ωB97X-D3(BJ) predicts that gaseous Bi(NMe2) (name: (dimethylamido)bismuth) (remark: a ground state's spin is unsure) has a Bi–N separation of 2.106 Å.
B2GP-PLYP-D3(BJ)//ωB97X-D3(BJ) predicts that the gas-phase ion-pair formation e⁻ + ZnMe(OMe) → ZnMe⁺ + OCH3⁻ + e⁻ (remark: not checked against measurements) has a thermodynamic threshold energy at 0 K of 9.47 eV.
LAK on r2SCAN geometries gives an O atom (bonded to 3 In and 1 Zn; 2.69 Å from the defect) at an O vacancy holding one H (charge -1; as H on metal; the missing O was bonded to 3 In; nearest metals In at 2.0 Å, In at 2.2 Å, In at 2.3 Å, Ga at 3.2 Å and Zn at 3.6 Å) in low-density a-InGaZnO₄ model with ρ = 4.75 g·cm⁻³ (remark: such values missed their lab check; a learned potential made the glass; it may ionize in a larger cell; metals trap two of the electrons, and in HSE06 such forms are almost never as stable as charge +1) a C_Q(¹⁷O) of 1.92 MHz.
HSE06 on r2SCAN+rVV10 geometries gives Ga-Ta co-doped m-HfO₂ (P21/c), 12.5 cat% Ga and 12.5 cat% Ta (0 GPa, Hf₂₄Ga₄Ta₄O₆₄ quasirandom supercell, single configuration) (remark: not checked against measurements) a ΔE relative to the polar Pca2_1 phase of -69.7 meV per formula unit.
transition-state theory on rev-vdW-DF2//r2SCAN+rVV10 gives the reaction [C5H7O2]* + Hf(MeCp)2Me(OMe) → Me* + [C5H7O2]Hf(MeCp)2(OMe)* (Hf(MeCp)2Me(OMe) = methoxo(methyl)bis(methylcyclopentadienyl)hafnium) at a full inhibitor layer of acetylacetone (enol) (bound by Hacac → C5H7O2* + ½ H2; 2.7 per nm²) on Cu (111), bare (1.48 nm² supercell, gas pressure 10 Pa) (remark: not checked against measurements; a product has no bond to the surface, and might desorb; from a constrained structure, not a true saddle; the true top may be higher; with estimated vibrations) a log₁₀ of the net reaction rate per surface site (s⁻¹) at 150 °C, side reactions ignored of -10.1, a log₁₀ of the net reaction rate per surface site (s⁻¹) at 250 °C, side reactions ignored of -8.8 and a log₁₀ of the net reaction rate per surface site (s⁻¹) at 350 °C, side reactions ignored of -7.9.
HSE06-D3(BJ)//r2SCAN+rVV10 gives the reaction Hf(C2H5)* + 3 F* → Hf vacancy + HfF3(C2H5)(g) at a top Hf atom (originally bonded to 6 F) on (100) facet of HfF₄ (1.52 nm² surface cell) (remark: not checked against measurements) an E_des of the etch product of 3.38 eV.
ωB97M-V/SMD//B3LYP-D4 with no outer waters gives the [Mn(C₃H₂O₄)(H₂O)₄] species in an aqueous medium (octahedral, sextet, ligand bound by 2 carboxyl O; ligand, in any protonation state: malonate) a lowest Mn–O(carboxyl) Wiberg bond index of 0.20, a highest Mn–O(carboxyl) Wiberg bond order of 0.21, a lowest Mn–OH2 Wiberg bond index of 0.13 and a greatest Mn–O_w Wiberg index among the water ligands of 0.14.
PBEsol at r2SCAN's lattice predicts that a H–vacancy defect pair (Hᵢ–V_O) in alpha-Al₂O₃ in R3̄c, rhombohedral (charge -3, C1 symmetry, local vibrational mode: the 3rd highest of 3, a bend or wag of H across its bonds to Al and Al) has a harmonic vibrational frequency of 943 1/cm.
HSE06 on r2SCAN+rVV10 geometries gives a bilayer of GaSe-type In2SSe (Se-In-In-S from the bottom) on InSe in AbbA BccB stacking (stacking sequence read from the bottom up, capital letters denote anions, lattice-matched by strain) (remark: not checked against measurements) a calculated band-gap energy of 1.94 eV.
ωB97X-D3(BJ) gives gaseous SiMeBr2 (name: dibromo(methyl)silicon) a Si–C separation of 1.866 Å, a Si–Br distance (center to ligand) of 2.216 Å, a Br–Si–Br angle of 109 degrees and a Br–Si–C valence angle of 109 degrees.
r2SCAN meta-GGA predicts that N on O's site in amorphous In2O3 (at an O site originally bonded to In at 2.07 Å, In at 2.08 Å, In at 2.14 Å) (remark: a learned potential made the glass; not checked against measurements, and a related check on crystals missed; a single hole may be bound too weakly; one site in one model) has a (1+/0) thermodynamic transition level below the conduction band edge of 0.36 eV, a (0/1-) thermodynamic transition level below the conduction band edge of -0.39 eV, a (1+/0) thermodynamic transition level above the valence band edge of 0.73 eV and a (0/1-) thermodynamic transition level above the valence band edge of 1.48 eV.
r2SCAN on HSE06 geometries gives P substituting for Al (P_Al) in AlN (charge -3, spin 1/2, about C1 symmetry, nucleus: Al with 4 N at 1.85 to 1.90 Å, 4.67 Å from the atom with the most spin) (remark: this charge is never the stable one; the isotropic part lacks core polarization) a ²⁷Al isotropic hyperfine coupling constant of 13.0 MHz and a ²⁷Al dipolar hyperfine coupling b (A_∥ = a_iso + 2b) of 1.19 MHz.
r2SCAN+rVV10 gives the etch step (*O)2SiF2 + CF2(g) → (*O)SiF2-CF2-*O (CF2 inserting into the Si-O back bond) on α-quartz SiO2(0001) with 9.7 F per nm² (1.44 nm² cell) a zero-point energy correction to the barrier relative to the adsorbed reactant of 0.04 eV, a ZPE correction to the transition-state energy relative to the separated reactants of 0.07 eV, a zero-point energy correction to the adsorption energy prior to reaction of 0.03 eV and a zero-point term in the energy of reaction, referenced to the separated reactants of 0.12 eV.
PBEsol on r2SCAN geometries predicts that vacancy-mediated migration of Co in W in Im3̄m, cubic (replacing tungsten, with a tungsten-site vacancy as its partner) (remark: not checked against measurements) has an E_m (3D) of 1.64 eV, a maximum saddle-point energy of the dopant-moving jumps, with the lowest dopant–vacancy pair as zero of 0.64 eV and a solute–vacancy binding energy (positive = attractive) of 0.21 eV.
r2SCAN meta-GGA gives La_Hf in the TiN(001)/m-HfO₂(010)/TiN(001) stack (2.8 Å off the electrode's outermost plane at interface 1, site: 7 O, 9.4×10¹³ per cm²) (remark: one site in one model; not checked against measurements) a ΔE_f at the electrode Fermi energy (reference states: dhcp-La, hcp-Hf) of -0.11 eV.
RPBE on r2SCAN geometries gives slip by 1/3[-1-123] on (11-22) in Hf in P6₃/mmc, hexagonal (remark: not checked against measurements) an unstable stacking fault energy γ_usf with in-plane relaxation also allowed of 893 mJ/m².
binary-encounter-Bethe (BEB) theory on Hartree-Fock orbitals with an ωB97M-V threshold gives gaseous SnH3(vinyl) (name: trihydrido(vinyl)tin) (remark: not checked against measurements) a total ionisation cross section σ_ion for 12 eV electrons of 0.350 Å², a total ionisation cross section σ_ion for 15 eV electrons of 1.79 Å², a total ionisation cross section σ_ion for 20 eV electrons of 4.17 Å², a total ionisation cross section σ_ion for 30 eV electrons of 7.42 Å², a total ionisation cross section σ_ion for 50 eV electrons of 9.62 Å² and a total ionisation cross section σ_ion for 70 eV electrons of 9.83 Å².
HISS predicts that Co on Si's site in 4H-SiC in P63mc (on the hexagonal site of Si, net spin 0 μB at charge +1 and 1 μB at charge 0) (remark: this method missed its lab check) has a (1+/0) thermodynamic transition level above the valence band edge of 0.85 eV and a (1+/0) thermodynamic transition level below the conduction band edge of 2.83 eV.
HSE06 hybrid DFT predicts that N on O's site in amorphous In-Ga-Zn oxide (In:Ga:Zn = 1:1:4) (at an O site originally bonded to Zn at 1.87 Å, Zn at 1.92 Å, Zn at 1.93 Å, In at 2.24 Å, Fermi level at the conduction band minimum, against ½N2 and ½O2) (remark: a learned potential made the glass; not checked against measurements, and a related check on crystals missed; one site in one model) has a defect formation energy E^f[X^q] for q = +1 of 5.46 eV and a defect formation energy E^f[X^q] for q = -1 of 4.22 eV.
transition-state theory on rev-vdW-DF2//r2SCAN+rVV10 predicts that H2 adsorbed on Ru(0001) with a (2×2) overlayer of 0.25 ML O in hcp hollow sites (1.01 nm² supercell) (remark: not checked against measurements) has an Arrhenius activation energy of molecular desorption at 250 °C of 0.47 eV, a common logarithm of k_des in s⁻¹ for the molecularly adsorbed species leaving intact at 150 °C of 9.2, a common logarithm of k_des in s⁻¹ for the molecularly adsorbed species leaving intact at 250 °C of 10.3, a common logarithm of k_des in s⁻¹ for the molecularly adsorbed species leaving intact at 350 °C of 11.0 and a common logarithm of k_des in s⁻¹ for the molecularly adsorbed species leaving intact at 450 °C of 11.5.
PBE0-D3(BJ)//ωB97X-D3(BJ) gives the gas-phase ion-pair formation e⁻ + CdMe → Cd⁺ + CH3⁻ + e⁻ (remark: not checked against measurements) a thermodynamic threshold energy at 0 K of 9.30 eV.
PBE0-D3(BJ)/SMD//B3LYP-D4 predicts that the aqueous cleavage of the Si-N bond of Si(OPO(OH)2)(OH)2-NHSiH3 (a cluster model of nitride in phosphoric acid) by F⁻ (3 additional explicit H₂O, etchant at 1 mol L⁻¹, associative reaction path) (remark: this method missed its lab check) has a reactant-complex free energy at 25 °C, referenced to the free reactants of -41.0 kJ/mol, a Gibbs free energy difference ΔG at 25 °C of transition state 1 (Si-F formation accompanied by H transfer) with respect to the sum of the isolated reactants of -4.7 kJ/mol, a free energy of intermediate 1 (adduct) at 25 °C with respect to the separated reactants of -39.6 kJ/mol, a free energy at 25 °C of the second activated complex (2 hydrogen transfers) relative to the sum of the individual reactant free energies of -8.1 kJ/mol, a Gibbs free energy change from the separated reactants to the second intermediate, an adduct, at 25 °C of -44.3 kJ/mol and a G(TS3, Si-N breaking) − ΣG(isolated reactants) at 25 °C of -32.6 kJ/mol.
r2SCAN+rVV10 predicts that a free-standing HfO₂ slab (parent phase: polar orthorhombic Pca21, orientation: (101), cation layers: 8) (P_s along c, 1×2 surface mesh, O²⁻ added to and removed from the positive and negative faces respectively, 1 each per 73 Å² cell) (remark: not checked against measurements) has a cation-plane spacing d(7–8), numbered inwards from the face at the positive end of the polarisation of 1.659 Å.
r2SCAN + SOC + Boltzmann transport with a constant mean free path predicts that SrCd₂Ga₂ in I4/mmm, tetragonal (after r2SCAN structural relaxation) (remark: the same calculation in r2SCAN missed its lab check) has an apparent charge-carrier density from the modulus of the mean Hall constant at 295 K of 3.38 ×10²² cm⁻³ and a carrier Hall mobility normalised to a mean free path of 1 nm at 295 K of 1.24 cm²/(V s).